First-principles data

crystal & symmetry & case & functional & remark & net moment [μB per atom] & measured \\
\hline
CuAl2-type FeSn2 & - & magnetic moments reversed on every other (001) plane & PBEsol & - & 0.0 & - \\
ilmenite-type MnNiO3 & R-3 & +0.8% biaxial strain in the (0001) plane & PBEsol+U & - & 0.2 & unstrained MnNiO3 (R-3): saturation moment per atom = 0.152 μB (0 K) \\
RuCo6Ni & Pm, monoclinic & uniaxial [001] strain of -2.25%, laterally clamped & PBEsol & - & 1.2 & - \\
FeRu & Pm-3m, cubic & - & PBEsol & not the ground state & 1.4 & - \\
Fe2CoPd & P4/mmm, tetragonal & (001) biaxial strain, ε = -1.5% & PBE & - & 1.9 & - \\
Nd2PtO4 & Fmmm, orthorhombic & - & HSE06 & - & 0.0 & - \\
CrSbS3 & - & ultrathin sheet, in-plane strain: +2.4%, biaxial & HSE03 & - & 0.6 & - \\
CrFeAl2Ge2 & P-4m2 & +2% biaxial strain in the (100) plane & PBE & - & 0.5 & - \\
FeNbSe4 & P-6m2, hexagonal & (0001) biaxial strain, ε = -1.2% & r²SCAN & - & 0.3 & - \\
TaVO4 & P-421m, tetragonal & ferromagnetic & r2SCAN+rVV10 & - & 0.3 & - \\
MnRhGe & P-62m, hexagonal & - & WC & - & 1.3 & - \\
Li2NiV2O7 & P21, monoclinic & - & PBE+U & - & 0.2 & - \\